Computed values

| Crystal | Symmetry | Case | Method | Remark | Result |
|---|---|---|---|---|---|
| GaAs | F-43m | As vacancy at the Ga core of the 90° Shockley partial, Burgers vector 1/6⟨112⟩, line along ⟨110⟩, glide plane (111), core structure: glide set, with the double-period reconstruction, one defect per 16.0 Å of line | r²SCAN | this method missed its lab check in Si; includes the potential of a charged line, which depends on the cell | dislocation binding energy for a Fermi level 0.21 eV above the valence band maximum, positive if attractive 1.62 eV; dislocation binding energy for a Fermi level 0.82 eV above the valence band maximum, positive if attractive 1.25 eV |
| Mo | Im-3m | Mo on an interstitial site at the 90° (edge) 1/2⟨111⟩ dislocation, b = 1/2⟨111⟩, line direction ⟨112⟩, slip plane (110), defect spacing of 7.7 Å along the line | RPBE on PBEsol geometries | the same calculation in r2SCAN missed its lab check in other metals; may not be converged with the cell's size | dislocation binding energy Eb (Eb > 0 means attraction) 6.25 eV |